DFT results

At the DFT-LDA level, 2H-elemental silicon (uniaxial [0001] strain of -1%) shows a lowest optical phonon at the zone centre (negative if imaginary) of 89.93 cm⁻¹.

At the PET-OMat-S (machine-learned potential) level, SrCdBiF in P4/nmm (+1% uniaxial strain along [110]) shows a volume of 25.6 Å³ per atom.

At the MACE-MPA-0 (machine-learned potential) level, Sr2OIBr in No. 46 shows a volume of 31.1 Å³ per atom.

At the HSE06 hybrid DFT level, Ga2Cu6N in No. 225 shows a volume of 12.4 Å³ per atom.

According to r2SCAN meta-GGA, Mo3Ta3Sb2 in No. 155 (lattice parameters set to V3Mo3Sb2 values) has a resistivity from phonons at 300 K (in the basal plane) of 18.47 μΩ cm, a resistivity from phonons at 300 K (along c) of 17.94 μΩ cm, an electron-phonon coupling constant λ of 0.387 and an electrons' mean free path at 300 K of 7.006 nm.

According to rev-vdW-DF2+SOC, Rh2Cu3 in I4/mmm (at 16 GPa) (remark: doubtful) has a net magnetic moment of 0.10 μB per atom.

At the r2SCAN0 level, ZnBeTe2 in No. 31 (uniaxial [001] strain of -2.4%) shows a calculated band gap of 3.38 eV.

At the GGA-PBEsol level, Tl2BaSn2Te4 in C2/m shows a lowest optical phonon at the zone centre (negative if imaginary) of 22.72 cm⁻¹.

At the HSE06 hybrid DFT level, InAg2Ta in No. 10 shows a density of states within about 0.2 eV of the Fermi level of 0.357 states/eV per atom and a mean Fermi velocity of 4.839 10⁵ m/s.

At the PBEsol+SOC level, BaMg3La2 in P4/mmm (remark: doubtful: it includes the strain energy of another functional's geometry) shows a formation energy of -0.06 eV per atom.

According to r2SCAN+rVV10, Bi2Sn2STe4 in No. 160 (lattice parameters set to Ge2Bi2STe4 values) has a lowest optical phonon at the zone centre (negative if imaginary) of 31.41 cm⁻¹.

According to PET-OMat-S (machine-learned potential), ZnY2C in No. 194 has a shear modulus (Hill average) of 18.60 GPa, a Young's modulus (Hill average) of 50.11 GPa, an elastic constant C11 of 112.9 GPa, an elastic constant C12 of 42.41 GPa, an elastic constant C13 of 41.31 GPa and an elastic constant C33 of 53.16 GPa.

According to r2SCAN+D3(BJ), Rh3Cu2In in P4/mmm (on the lattice of Rh3Zn2In) has a density of states within about 0.2 eV of the Fermi level of 0.820 states/eV per atom, a spin polarisation near the Fermi level of -43.92 % and a largest spin moment on one atom of 0.930 μB.

At the GGA-PBEsol level, LiNaK2Te2 in No. 115 shows a volume of 31.8 Å³ per atom.

According to rVV10, Zr2S4Br3Cl in No. 1 has a lowest optical phonon at the zone centre (negative if imaginary) of 67.90 cm⁻¹.

According to GGA-PBEsol, CdHgC4N4S4 in No. 82 (uniaxial [100] strain of +1.5%) has an energy relative to the unstrained cell of 0.251 meV/atom and a uniaxial stress, positive in tension of 0.266 GPa.

According to PET-MAD-S 1.6 (machine-learned potential), Al2MgZn2 in No. 139 has a bulk modulus of 72 GPa.

At the BLYP level, Ta4V3 in P6/mmm (remark: doubtful: it includes the strain energy of another functional's geometry) shows a formation energy of 0.00 eV per atom.

According to GGA-PBEsol, Hg3Cd5S8 in No. 156 has a lowest optical phonon at the zone centre (negative if imaginary) of 16.18 cm⁻¹.

At the MS0 level, ZnSrCaN2 in No. 107 shows a volume of 17.7 Å³ per atom.

At the r2SCAN0 level, Sc3YO8 in No. 8 (under biaxial strain of +1.6% in the (010) plane) shows a calculated band gap of 6.31 eV.

According to r2SCAN meta-GGA, ZnCd3S3Se in No. 156 has a calculated band gap of 1.26 eV.

According to PET-OMAD-S+D3(BJ) (machine-learned potential), Mg4BrClI6 in No. 8 has a volume of 29.2 Å³ per atom.

At the r2SCAN+D3(BJ)-ATM level, LaLuCu2O2S2 in P4mm (remark: without LO-TO splitting) shows a highest zone-center phonon frequency of 521 cm⁻¹.

At the BEEF-vdW level, La4O in No. 221 shows a volume of 28.7 Å³ per atom.

According to PET-MAD-S 1.6 (machine-learned potential), LuLaNSeF in No. 12 has a formation energy of -2.61 eV per atom.

According to SevenNet-l3i5 (machine-learned potential), CuAg2W in No. 123 has a lowest optical phonon at the zone centre (negative if imaginary) of 77.26 cm⁻¹.

At the HISS+SOC level, SnCdTl2Te3Se in No. 8 shows a calculated band gap of 0.00 eV.

According to r2SCAN meta-GGA, SnO2 in Pbca (+1.5% biaxial strain in the (001) plane) has an energy relative to the unstrained cell of 4.400 meV/atom and a mean in-plane stress, positive in tension of 2.513 GPa.

According to MACE-MPA-0 (machine-learned potential), Sc2Sr3O5S in No. 123 (remark: without LO-TO splitting) has a highest zone-center phonon frequency of 682 cm⁻¹.

At the DD-PBE0 level, Cs4Br2IClF4 in Amm2 shows a calculated band gap of 5.75 eV.

At the r2SCAN+D3(BJ)-ATM level, Rh2Zr2AsP in No. 115 shows a static dielectric constant of 20.9.